gaseous BH(tBu)2, name: bis(tert-butyl)borane
functional: ωB97M-V//ωB97X-D3(BJ)
C 2p share of the orbital emptied by vertical ionization: 60 %
B 2p share of the orbital emptied by vertical ionization: 19 %
H 1s share of the orbital emptied by vertical ionization: 17 %
root-mean-square radius of the orbital emptied by vertical ionization: 2.2 Å

gaseous ScPhCl2, name: dichloro(phenyl)scandium
functional: ωB97M-V//ωB97X-D3(BJ)
C 2p share of the orbital emptied by vertical ionization: 96 %
root-mean-square radius of the orbital emptied by vertical ionization: 1.9 Å